[B1WC] MgPbSSe (P2/m), neutral Mg antisite on the Pb site (Mg_{Pb}) (next to 2 S and 4 Se), 32-atom simulation cell: calculated widest band gap in the vicinity of the Fermi level = 1.689 eV, calculated electronic gap between occupied and empty levels = 1.689 eV